Simulation summary

Compound & Functional & Minimum atom–atom distance between film and substrate [angstrom] & Dipole potential step across the interface [eV] \\
\hline
body-centered cubic Ta(110) deposited on β-BeO$_2$H$_2$(001), coincidence cell 3 & r2SCAN+rVV10 & 1.98 & 2.05 \\
MAX-phase Zr$_2$InN(10$\bar{1}$0) deposited on cubic Ca$_3$SnO(110) & r2SCAN+rVV10 & 2.71 & 1.63 \\
GdFeO3-type SrRuO$_3$(100) deposited on cubic SiGe(110) & r2SCAN+rVV10 & 1.65 & -0.0619 \\
Fm-3m Ag(111) on Pnna BiNbO4(010) & r2SCAN+rVV10 & 2.95 & 0.960 \\
tetragonal Hf$_3$Si$_2$(110) deposited on rhombohedral RbPrSe$_2$(10$\bar{1}$4) & r2SCAN+rVV10 & 2.62 & 1.52 \\
face-centered cubic Al(100) deposited on tetragonal BaWO$_4$(001) & r2SCAN+rVV10 & 1.99 & 1.71 \\
Fd-3m Ca2Ta2O7(100) on P41212 SiO2(001) & r2SCAN+rVV10 & 1.60 & -2.55 \\
P6/mmm SrPd5(10-10) on I41/a BaMoO4(001) & r2SCAN+rVV10 & 2.50 & 0.0718 \\
hexagonal Co(0001) deposited on rhombohedral InF$_3$(0001) & r2SCAN+rVV10 & 2.01 & -0.747 \\
hexagonal MgB$_2$(10$\bar{1}$0) deposited on rhombohedral RbIO$_3$(11$\bar{2}$0), coincidence cell 2 & r2SCAN+rVV10 & 1.23 & -0.0983 \\
Pm-3m LaPd3(100) on P63/mmc MnTe(10-10) & r2SCAN+rVV10 & 2.61 & -0.286 \\
face-centered cubic Al(100) deposited on β-SiB$_3$(100) & r2SCAN+rVV10 & 2.27 & -0.660 \\
face-centered cubic Au(100) deposited on anti-K2NiF4-type Ca$_4$Bi$_2$O(001) & r2SCAN+rVV10 & 2.74 & 1.87 \\
rhombohedral Bi$_4$Se$_3$(0001) deposited on hexagonal K$_3$As(0001) & r2SCAN+rVV10 & 3.20 & 3.07 \\
Pm-3m Ni3Si(110) on Fm-3m ZrO2(110) & r2SCAN+rVV10 & 1.90 & 1.01 \\
Fm-3m Ni(100) on F-43m ZnSe(100) & r2SCAN+rVV10 & 2.29 & -1.46 \\